* wurtzite BP, neutral boron vacancy (VB), B-rich limit: DFT-r2SCAN formation energy without structural relaxation 4.46 eV